Calculated properties

1. breaking by F⁻ in the presence of NH₄⁺, in water, of the Si-Si bond of an edge SiH₂-Si on a ten-atom silicon cage capped with H (a (100)-face cluster model of silicon), microsolvated by 3 additional H2O, c(preassociated etchant) = 1 mol/L, associative path: ωB97M-V/SMD//B3LYP-D4 (remark: this method missed its lab check) electronic energy of the pre-reaction complex with respect to the separated reactants -28.7 kJ mol⁻¹, electronic energy ΔE of the first TS (formation of the silicon-fluorine bond) with the isolated reactants as zero -3.0 kJ mol⁻¹, relative electronic energy of the first intermediate (adduct, separated reactants = 0) -7.0 kJ mol⁻¹, electronic energy at the second saddle point (breaking Si···Si bond) with the separated reactants taken as zero 28.4 kJ mol⁻¹, relative electronic energy of the second intermediate (bond cleaved, new group at the center, separated reactants set to zero) 11.4 kJ mol⁻¹, relative electronic energy of TS3 (Si-O bond formation with one H transfer) vs. separated reactants 46.4 kJ mol⁻¹
2. a-InGaO (In:Ga = 2:1), O atom (neighbours Ga at 2.03 Å (which has 5 O), Ga at 2.04 Å (5 O), In at 2.18 Å (5 O), In at 2.37 Å (6 O); 2.42 Å from the defect) at interstitial H (charge -1; as H on metal; nearest metals Ga at 1.7 Å, In at 2.2 Å, In at 2.8 Å, Ga at 2.9 Å and Ga at 3.1 Å): HSE06 on r²SCAN geometries (remark: such values missed their lab check; a learned potential made the glass; the structure isn't a minimum in HSE06; usually not the lowest form at this charge) ¹⁷O quadrupolar coupling constant C_Q -2.58 MHz, quadrupole asymmetry parameter η 0.60
3. amorphous In-Zn oxide (In:Zn = 1:5), O atom (bonded to 1 In and 3 Zn; 3.00 Å from the defect) at an O vacancy (charge +2; the missing O was bonded to 4 Zn; nearest metals Zn at 1.9 Å, Zn at 2.2 Å, Zn at 2.5 Å, Zn at 2.5 Å and Zn at 3.3 Å): r²SCAN (remark: such values missed their lab check; a learned potential made the glass) ¹⁷O quadrupolar coupling constant C_Q -3.70 MHz, quadrupole asymmetry parameter η 0.14
4. amorphous Si₃N₄ surface terminated with 4.3 NH₂ and 4.3 NH per nm², etch step (*N)3Si(NH2) + HF(g) → (*N)3SiF + NH3(g) (HF replacing NH2, with a neighbouring group of the surface as the proton's relay), initial coordination shell of the reacting Si: 4 N at 1.73, 1.73, 1.79 and 1.79 Å, scissile bond 1.73 Å, supercell area 1.16 nm²: r²SCAN+rVV10 (remark: one patch of a glass that a learned potential made; one site of one small amorphous model; the surface is metastable, as it has a lower form) zero-point energy correction to the barrier relative to the adsorbed reactant 0.08 eV, vibrational zero-point correction to the saddle-point energy relative to the infinitely separated reactants 0.14 eV, ΔZPE for reactant adsorption 0.07 eV
5. rhombohedral perovskite LaAlO₃, Vac_O-Si_Al complex, minimum-energy configuration at every charge state: DD-r²SCAN (remark: rough, as the host's stress is far from linear; the pair may not be bound; the supercell may bias an open shell's anisotropy; not checked against measurements) ∂E^f/∂ε_biax, (001) plane, tensile ε > 0, q = +2, EF = VBM 92 meV/%, dE_f/dε for uniaxial stress ∥ [100] (ε > 0 in tension, q = +2, EF = E_VBM, min. over orientations) -5 meV/%, formation energy change per unit tensile strain under [100] uniaxial stress, highest value over orientations, q = +2, EF at the valence band maximum 36 meV/%
6. the gas-phase protolysis SiCl(CH3)(NH2)2 + NH3 → SiCl(NH2)3 + CH4: ωB97X-D3(BJ) change in entropy from reactants to products at 298 K and 1 bar -18.2 J/(mol K), ΔZPE of reaction 0.7 kJ mol⁻¹
7. zinc blende SiGe, Fe_Si center, an ordered alloy, charge -2, spin 2, about Td symmetry, nucleus: Ge with 4 Si at 2.39 to 2.40 Å, 9.92 Å from the atom with the most spin, mean of 12 alike: DD-PBE0 on HSE06 geometries ∫(ρ↑ − ρ↓) dV over the atom's Voronoi cell 0.002 electrons
8. glassy In₂O₃, In atom (bonded to 5 O at 2.07 to 2.22 Å), defect-free, melt-quenched sample 5: r²SCAN (remark: such values missed their lab check, which had only other elements; a learned potential made the glass) ¹¹⁵In C_Q 123 MHz, quadrupole asymmetry parameter η 0.48
9. the aqueous oxidation of the Ge-Ge bond of Ge(OH)F2-GeH3 (a cluster model of germanium) by peracetic acid, 3 further explicit waters, etchant at 1 mol/L, multistep oxidation: r²SCAN-D4/SMD//B3LYP-D4 (remark: this method missed its lab check; the change with temperature is unreliable; B3LYP-D4 and ωB97M-V disagree, so the saddle may be misplaced; ωB97M-V's barriers for Ge and SiGe are far above those from measured etch rates) log10 of the Eyring rate constant per bond (s⁻¹) at 80 °C and 1 M etchant 3.1
10. Ir growth on Ir(100) by thermal ALD with alternating Ir(C2H4)2Cp and H₂ pulses, doses: 10 Pa for 2 s then 100 Pa for 10 s, with 5 s purges: a mean-field microkinetic model on rev-vdW-DF2 (worse than guessing on published processes) (remark: this model missed its lab check; the model has no sink for the precursor's carbon, so any that stays limits growth; self-limited growth) net Ir growth per cycle at 300 °C 0.35 atoms/nm², net Ir growth per cycle at 400 °C 0.67 atoms/nm²
11. Al2O3 on Al0.25Ga0.75N(0001), N dangling bond (backed by two Ga and one Al) with O in place of the N (charge 0; 1.2 Å into the Al0.25Ga0.75N from the interface at the N face (000-1) of Al0.25Ga0.75N; nearest its centre are O at 0.0 Å, Al at 1.8 Å and Ga at 1.9 Å) in a stack: PBEsol on HSE06 geometries (remark: atoms' shifts narrowly missed their lab check; one small model of the interface; the glass has partly ordered) initial-state contribution to the defect-induced N 1s binding-energy shift ΔEB, averaged over 3 atoms at a distance of 3.2 Å from the defect center 0.10 eV, defect-induced N 1s core-level binding-energy shift without final-state effects, for an individual atom 3.3 Å from the defect centre 0.09 eV, initial-state contribution to the defect-induced O 1s binding-energy shift ΔEB, averaged over 2 atoms at a distance of 3.3 Å from the defect center -0.11 eV, defect-induced O 1s core-level binding-energy shift without final-state effects, for an individual atom 3.6 Å from the defect centre -0.07 eV
12. interstitial oxygen in amorphous indium gallium zinc oxide (In:Ga:Zn = 1:1:2), site whose q = 0 relaxed structure is a peroxide, cation distances 1.97 Å (Ga) and 2.05 Å (Ga) for one O, 1.92 Å (Ga) and 1.95 Å (Zn) for the other: HSE (remark: a learned potential made the glass; not checked against measurements, and a related check on crystals missed; a single hole may be bound too weakly; one site in one model; includes a lasting rearrangement of the glass; a lower form of another sort isn't counted) effective correlation energy U_eff -1.18 eV